DFT results

## GaGeSb (P-3m1)
MS-B86bl results
density of states within about 0.4 eV of the Fermi energy: 0.082 states/eV per atom

## Pt2B (P6_3/mmc), magnesium dopant on a platinum site, 1-in-16 replacement
HISS+SOC results
density of states within about 0.4 eV of the Fermi energy: 0.315 states/eV per atom

## Y2CoAg (P4/mmm)
BEEF-vdW results
density of states within about 0.4 eV of the Fermi energy: 0.718 states/eV per atom
degree of spin polarisation around EF: 1.25 %
maximum local spin moment: 0.920 μ_B

## Hf2Ti3Si4 (P2_1/c)
PBEsol results
density of states within about 0.4 eV of the Fermi energy: 0.594 states/eV per atom
isotropic shear modulus μ (Hill approximation): 110.1 GPa
Hill-averaged Young's modulus: 268.4 GPa
ν (Hill average): 0.219

## CaCuO2 (P4/mmm)
SOGGA11 results
density of states within about 0.4 eV of the Fermi energy: 0.193 states/eV per atom

## trivanadium tetrasulfide (P6_3/m), bismuth dopant on a vanadium site, 1-in-12 replacement
HSE06 results
remark: doubtful: the cell isn't fully relaxed
density of states within about 0.4 eV of the Fermi energy: 0.149 states/eV per atom

## Ta2MoPd (P4/mmm), scandium dopant on a tantalum site, 1-in-16 replacement
r2SCAN results
density of states within about 0.4 eV of the Fermi energy: 0.744 states/eV per atom

## Ti6Ga2C (P4/mmm)
HISS results
density of states within about 0.4 eV of the Fermi energy: 0.607 states/eV per atom

## Co2Al5 (P6_3/mmc), lead dopant on an aluminum site (next to 6 Al and 6 Co), 1-in-20 replacement
PBEsol results
density of states within about 0.4 eV of the Fermi energy: 0.315 states/eV per atom

## Al4NAs3 (C2)
r2SCAN results
density of states within about 0.4 eV of the Fermi energy: 0.115 states/eV per atom

## ZrTi7C4 (Pm)
SOGGA results
density of states within about 0.4 eV of the Fermi energy: 0.641 states/eV per atom

## CaRh2Ge2 (I4/mmm), neutral Ca vacancy, 25-atom cell
r2SCAN results
density of states within about 0.4 eV of the Fermi energy: 0.338 states/eV per atom

## Y2Co5Ni5 (Pmmm)
HSE06 results
remark: doubtful: the cells may be in different spin or electronic states, so their differences needn't come from the stated change
density of states within about 0.4 eV of the Fermi energy: 0.297 states/eV per atom
degree of spin polarisation around EF: 8.09 %
maximum local spin moment: 2.200 μ_B

## Ti2Ir2Au (P4/mbm), neutral gold on the iridium site, supercell of 30 atoms
r2SCAN results
density of states within about 0.4 eV of the Fermi energy: 0.561 states/eV per atom

## TaRuPd2 (P4/mmm), zirconium dopant on a tantalum site, 1-in-8 replacement
HSE06 results
density of states within about 0.4 eV of the Fermi energy: 0.504 states/eV per atom

## Sr5InGe2 (Fmmm), aluminum dopant on an indium site, 1-in-4 replacement
r²SCAN+rVV10 results
density of states within about 0.4 eV of the Fermi energy: 0.722 states/eV per atom

## MnPdTe4 (P2/m)
WC results
density of states within about 0.4 eV of the Fermi energy: 0.538 states/eV per atom
degree of spin polarisation around EF: -11.75 %
maximum local spin moment: 2.866 μ_B

## CaAuAl (Pnma), neutral aluminum on the calcium site, supercell of 24 atoms
r2SCAN results
density of states within about 0.4 eV of the Fermi energy: 0.406 states/eV per atom

## Co3Cu2Al2 (R3m)
PBEsol results
density of states within about 0.4 eV of the Fermi energy: 0.814 states/eV per atom
degree of spin polarisation around EF: -44.88 %
maximum local spin moment: 1.690 μ_B

## Sc2TiN3 (I4/mmm), boron dopant on a nitrogen site (next to 5 Sc and 1 Ti), 1-in-15 replacement
HSE06 results
density of states within about 0.4 eV of the Fermi energy: 0.126 states/eV per atom

## Mg14GaSn (P-6m2), neutral Mg vacancy (next to 1 Ga, 10 Mg and 1 Sn), 32-atom cell
LDA results
density of states within about 0.4 eV of the Fermi energy: 0.424 states/eV per atom

## Zr3Co2Ga4 (P-6), neutral cobalt on the gallium site (12-fold site), supercell of 27 atoms
PBEsol results
density of states within about 0.4 eV of the Fermi energy: 0.669 states/eV per atom
degree of spin polarisation around EF: -4.94 %
net spin magnetisation per cell: 1.153 μ_B
maximum local spin moment: 0.940 μ_B

## Pd5Sn7 (I4mm), neutral O interstitial, 36-atom cell
SCAN results
density of states within about 0.4 eV of the Fermi energy: 0.329 states/eV per atom

## Ga5Al7 (C2/m), neutral gallium vacancy (next to 8 Al and 4 Ga), supercell of 36 atoms
SCAN+rVV10 results
density of states within about 0.4 eV of the Fermi energy: 0.393 states/eV per atom